First-principles data

crystal, space group, functional, remark, result
K6HgSe4, "P63mc, no. 186", r²SCAN+rVV10 and r²SCAN, signs depend on the cell's orientation, piezoelectric stress coefficient (e15) 0.05 C/m²; piezoelectric stress coefficient (e31) 0.17 C/m²; piezoelectric stress coefficient (e33) -0.44 C/m²
CrGeON, Pmc21, r²SCAN and HSE06, signs depend on the cell's orientation, piezoelectric stress coefficient (e15) 0.01 C/m²; piezoelectric stress coefficient (e24) -0.19 C/m²; piezoelectric stress coefficient (e31) 0.06 C/m²; piezoelectric stress coefficient (e32) 0.42 C/m²; piezoelectric stress coefficient (e33) 0.80 C/m²
SrCu2GeS4, "P3221, no. 154", r2SCAN meta-GGA, signs depend on the cell's orientation, piezoelectric stress coefficient (e11) 0.08 C/m²; piezoelectric stress coefficient (e14) 0.03 C/m²
Zn3Al2Se6, "R3, no. 146", r2SCAN meta-GGA, signs depend on the cell's orientation, piezoelectric stress coefficient (e11) 0.05 C/m²; piezoelectric stress coefficient (e14) 0.02 C/m²; piezoelectric stress coefficient (e15) -0.07 C/m²; piezoelectric stress coefficient (e22) 0.00 C/m²; piezoelectric stress coefficient (e31) -0.09 C/m²; piezoelectric stress coefficient (e33) 0.02 C/m²
K5ThF9, "Cmc21, no. 36", r2SCAN meta-GGA, signs depend on the cell's orientation, piezoelectric stress coefficient (e15) 0.02 C/m²; piezoelectric stress coefficient (e24) 0.08 C/m²; piezoelectric stress coefficient (e31) -0.06 C/m²; piezoelectric stress coefficient (e32) 0.24 C/m²; piezoelectric stress coefficient (e33) 0.07 C/m²
MgBeSi2As4, "I-4, no. 82", r2SCAN meta-GGA, signs depend on the cell's orientation, piezoelectric stress coefficient (e14) 0.02 C/m²; piezoelectric stress coefficient (e15) 0.05 C/m²; piezoelectric stress coefficient (e31) 0.00 C/m²; piezoelectric stress coefficient (e36) 0.05 C/m²
CaNb2F12, "C2, no. 5", r²SCAN+rVV10 and r²SCAN, signs depend on the cell's orientation, piezoelectric stress coefficient (e14) 0.06 C/m²; piezoelectric stress coefficient (e16) 0.05 C/m²; piezoelectric stress coefficient (e21) 0.06 C/m²; piezoelectric stress coefficient (e22) -0.06 C/m²; piezoelectric stress coefficient (e23) -0.01 C/m²; piezoelectric stress coefficient (e25) -0.10 C/m²
Ba2Ga2SiO7, P21, r2SCAN meta-GGA, signs depend on the cell's orientation, piezoelectric stress coefficient (e34) -0.02 C/m²; piezoelectric stress coefficient (e36) 0.15 C/m²
SrCaZnP2, "Cmc21, no. 36", r2SCAN meta-GGA, signs depend on the cell's orientation, piezoelectric stress coefficient (e15) 0.12 C/m²; piezoelectric stress coefficient (e24) -0.64 C/m²; piezoelectric stress coefficient (e31) 0.07 C/m²; piezoelectric stress coefficient (e32) -0.83 C/m²; piezoelectric stress coefficient (e33) 0.19 C/m²
Ca5Zr3F22, "P21212, no. 18", r2SCAN meta-GGA, signs depend on the cell's orientation, piezoelectric stress coefficient (e14) -0.04 C/m²; piezoelectric stress coefficient (e25) 0.12 C/m²; piezoelectric stress coefficient (e36) 0.02 C/m²
europium(II) tetraborate, "Pmn21, no. 31", r²SCAN and HSE06, signs depend on the cell's orientation, piezoelectric stress coefficient (e15) -0.35 C/m²; piezoelectric stress coefficient (e24) -0.10 C/m²; piezoelectric stress coefficient (e31) -0.68 C/m²; piezoelectric stress coefficient (e32) -0.57 C/m²; piezoelectric stress coefficient (e33) -0.05 C/m²
SrMnIrO6, "P312, no. 149", r²SCAN+U and HSE06, signs depend on the cell's orientation, piezoelectric stress coefficient (e14) -0.19 C/m²; piezoelectric stress coefficient (e22) 0.09 C/m²
MnGe(SO4)3, "R3c, no. 161", r²SCAN+U and HSE06, signs depend on the cell's orientation, piezoelectric stress coefficient (e15) -0.12 C/m²; piezoelectric stress coefficient (e22) 0.10 C/m²; piezoelectric stress coefficient (e31) -0.01 C/m²; piezoelectric stress coefficient (e33) 0.16 C/m²
Cd2Si2AsP3, "C2, no. 5", r2SCAN meta-GGA, signs depend on the cell's orientation, piezoelectric stress coefficient (e14) -0.08 C/m²; piezoelectric stress coefficient (e16) -0.05 C/m²; piezoelectric stress coefficient (e21) -0.15 C/m²; piezoelectric stress coefficient (e22) 0.01 C/m²; piezoelectric stress coefficient (e23) 0.16 C/m²; piezoelectric stress coefficient (e25) 0.08 C/m²
Zr2ON2, "P1, no. 1", r2SCAN meta-GGA, signs depend on the cell's orientation, piezoelectric stress coefficient (e21) -0.04 C/m²; piezoelectric stress coefficient (e22) 0.02 C/m²; piezoelectric stress coefficient (e23) 0.16 C/m²; piezoelectric stress coefficient (e24) -0.01 C/m²; piezoelectric stress coefficient (e25) -0.04 C/m²; piezoelectric stress coefficient (e26) 0.03 C/m²
In2VO5, "Pna21, no. 33", PBEsol+U, signs depend on the cell's orientation, piezoelectric stress coefficient (e15) 0.10 C/m²; piezoelectric stress coefficient (e24) 0.17 C/m²; piezoelectric stress coefficient (e31) -0.20 C/m²; piezoelectric stress coefficient (e32) -0.27 C/m²; piezoelectric stress coefficient (e33) -0.19 C/m²